{"formula": "diamond cubic Si", "sg": "Fd-3m", "case": "Au–Fe defect pair (Au_{Si}–Feᵢ), charge -1, spin 2, about Cs symmetry, nucleus: Si with 4 Si at 2.36 Å, 6.05 Å from the atom with the most spin, mean of 2 alike", "xc": "r²SCAN on HSE06 geometries", "remark": "the ground state is unsure; the isotropic part lacks core polarization", "²⁹Si Fermi contact term [MHz]": -6.01, "silicon-29 dipolar hyperfine coupling constant (A∥ − A_iso)/2 [MHz]": -0.62}
{"formula": "alpha-quartz SiO₂", "case": "Mg–Sn defect pair (MgSi–SnSi), charge -1, spin 1/2, about C1 symmetry, nucleus: Si with 4 O at 1.60 to 1.62 Å, 4.62 Å from the atom with the most spin", "xc": "DD-PBE0 on HSE06 geometries", "remark": "HSE06, which gave the structure, may spread the hole too far; the isotropic part lacks core polarization", "²⁹Si Fermi contact term [MHz]": 1.01, "silicon-29 dipolar hyperfine coupling constant (A∥ − A_iso)/2 [MHz]": -0.08}
{"formula": "4H-SiC", "case": "substitutional vanadium impurity at the Si site neighboring a C interstitial, 4H polytype, charge 0, spin 1/2, on the quasi-cubic site of Si, about Cs symmetry, nucleus: Si with 4 C at 1.86 to 1.90 Å, 3.11 Å from the atom with the most spin, mean of 2 alike", "xc": "PBEsol on HSE06 geometries", "remark": "the isotropic part lacks core polarization", "²⁹Si Fermi contact term [MHz]": -27.6, "silicon-29 dipolar hyperfine coupling constant (A∥ − A_iso)/2 [MHz]": -1.49}
{"formula": "zinc blende SiGe", "sg": "F-43m", "case": "substitutional Nb impurity at the Si site (NbSi), an ordered alloy, charge 0, spin 1/2, about D2d symmetry, nucleus: Si with 4 Ge at 2.39 to 2.40 Å, 7.85 Å from the atom with the most spin, mean of 8 alike", "xc": "HSE06", "remark": "the isotropic part lacks core polarization", "²⁹Si Fermi contact term [MHz]": -0.73, "silicon-29 dipolar hyperfine coupling constant (A∥ − A_iso)/2 [MHz]": 0.09}
{"formula": "HfSiO4", "sg": "I41/amd", "case": "N on O's site next to Ti on Hf's site, charge 0, spin 1/2, about Cs symmetry, nucleus: Si with 3 O at 1.62 to 1.63 Å and 1 N at 1.73 Å, 1.73 Å from the atom with the most spin", "xc": "DD-PBE0 on HSE06 geometries", "remark": "the isotropic part lacks core polarization", "²⁹Si Fermi contact term [MHz]": 32.8, "silicon-29 dipolar hyperfine coupling constant (A∥ − A_iso)/2 [MHz]": 1.15}
{"formula": "beta-Si₃N₄", "sg": "P6₃/m", "case": "substitutional Se impurity at the N site (SeN), charge -2, spin 1/2, on the N site with 3 Si at a mean 1.74 Å, about C1 symmetry, nucleus: Si with 4 N at 1.70 to 1.75 Å, 5.51 Å from the atom with the most spin", "xc": "r²SCAN on HSE06 geometries", "remark": "this charge is never the stable one; the isotropic part lacks core polarization", "²⁹Si Fermi contact term [MHz]": -17.8, "silicon-29 dipolar hyperfine coupling constant (A∥ − A_iso)/2 [MHz]": -1.07}
{"formula": "sinoite (Si₂N₂O)", "case": "Al–F defect pair (AlSi–FO), charge -1, spin 1/2, about C1 symmetry, nucleus: Si with 3 N at 1.75 to 1.78 Å and 1 F at 1.93 Å, with the most spin", "xc": "HSE06", "remark": "this charge is never the stable one; the isotropic part lacks core polarization", "²⁹Si Fermi contact term [MHz]": -677, "silicon-29 dipolar hyperfine coupling constant (A∥ − A_iso)/2 [MHz]": -41.1}
{"formula": "polar orthorhombic HfO₂", "sg": "Pca2₁", "case": "Si–vacancy defect pair (SiHf–VO), charge +1, spin 1/2, on the O site with 4 Hf at a mean 2.18 Å, about C1 symmetry, nucleus: Si with 5 O at 1.74 to 1.86 Å, part of the defect, 3.77 Å from the atom with the most spin", "xc": "PBEsol on HSE06 geometries", "remark": "the electron may be partly the host's own; the isotropic part lacks core polarization", "²⁹Si Fermi contact term [MHz]": -7.87, "silicon-29 dipolar hyperfine coupling constant (A∥ − A_iso)/2 [MHz]": -0.36}
{"formula": "ZrSiO4", "sg": "I41/amd", "case": "vacancy of O next to a vacancy of O, charge -3, spin 1/2, about C1 symmetry, nucleus: Si with 4 O at 1.59 to 1.64 Å, 3.21 Å from the atom with the most spin", "xc": "HSE06", "remark": "the isotropic part lacks core polarization", "²⁹Si Fermi contact term [MHz]": -18.2, "silicon-29 dipolar hyperfine coupling constant (A∥ − A_iso)/2 [MHz]": -1.18}